DFT results

Q: What does HSE06 hybrid DFT give for the point defect Hg(Si) in β-trisilicon tetranitride (lowest-energy structure taken separately for each charge) (remark: not checked against measurements)?
A: The relaxation volume in charge state -1 with the Fermi level at the valence band maximum is 15.3 Å3 and the relaxation volume in charge state -1 with the Fermi level at the conduction band minimum is 13.1 Å3.

Q: What does r2SCAN meta-GGA give for interstitial H next to interstitial O in HfZrO4 (Pc) (an ordered alloy, in its lowest form at each charge) (remark: not checked against measurements)?
A: The relaxation volume in charge state -3 with the Fermi level at the valence band maximum is 11.4 Å3, the relaxation volume in charge state -3 with the Fermi level at the conduction band minimum is 5.2 Å3, the gradient of formation energy against tensile biaxial strain, (001) plane, charge -3, p-type limit (E_F at VBM) is -74 meV/% and the ∂E_form/∂ε for [100] uniaxial loading with free lateral relaxation, tensile strain positive, charge -3, Fermi energy at the VBM is 70 meV/%.

Task: estimate the r2SCAN meta-GGA result for the N(O)–V(O) center in bixbyite yttrium sesquioxide (lowest-energy structure taken separately for each charge) (remark: not checked against measurements).
Answer: relaxation volume in charge state +1 with the Fermi level at the valence band maximum 4.2 Å3, relaxation volume in charge state +1 with the Fermi level at the conduction band minimum 8.6 Å3, (dE_f/dε_∥)_min over orientations, (001) biaxial strain, tension positive, q = +1, E_F = E_VBM -59 meV/%, upper bound over defect orientations of the formation energy change per unit tensile biaxial strain in the (001) plane, charge +1, Fermi level at VBM -1 meV/%, strain derivative of the defect formation energy for uniaxial stress along [110] (tensile strain positive), charge state +1, E_F at the VBM, minimum over defect orientations -46 meV/% and upper limit over orientations of the formation energy vs. tensile strain slope, uniaxial stress along [110], charge +1, Fermi energy at the valence band edge 32 meV/%

Task: estimate the r2SCAN meta-GGA result for the Si(Al)–H(i) center in theta-aluminum(III) oxide (lowest-energy structure taken separately for each charge) (remark: the pair may not be bound; not checked against measurements).
Answer: relaxation volume in charge state +2 with the Fermi level at the valence band maximum 1.3 Å3, relaxation volume in charge state +2 with the Fermi level at the conduction band minimum 15.7 Å3, gradient of formation energy against tensile biaxial strain, (001) plane, charge +2, p-type limit (E_F at VBM) -53 meV/% and ∂E_form/∂ε for [100] uniaxial loading with free lateral relaxation, tensile strain positive, charge +2, Fermi energy at the VBM -32 meV/%